When the recoil ejection of HfF2 from the surface of initially bare monoclinic HfO2(-111), then modified (O replaced by 2 F: 10.7 per nm²) (kick along the outward normal to the group HfF2 as a whole, which has 4 Hf-F bonds to the surface and whose Hf lies 1.63 Å below the highest atom, 1.31 nm² cell at 0 K, one trajectory after a recoil of 10.88 eV) is calculated with r²SCAN molecular dynamics (remark: may be off, as the trajectory didn't conserve energy well), the θ of ejected HfF4 (from the normal, on clearing the surface) is 16 °, the lateral kinetic energy of HfF4 as it clears the surface is 0.22 eV, the internal kinetic energy of HfF4 at the moment of escape is 1.05 eV, the kinetic energy E_k of the slab as the HfF4 comes free of the surface is 0.78 eV and the largest displacement of any substrate atom when the HfF4 fragment breaks free of the surface is 1.13 Å.

We ran BEEF-vdW on rev-vdW-DF2 geometries on an ordered monolayer of the carboxylic acid C19H38O2 (R-COOH → RCOO* + ½ H2, R = octadecyl) on bare CoSi2(111), ending in a Si-Co-Si trilayer (remark: this kind of calculation missed its lab check) and found that its packing density with the lowest energy per molecule among 3.28, 4.1 and 5.47 is 4.10 molecules/nm².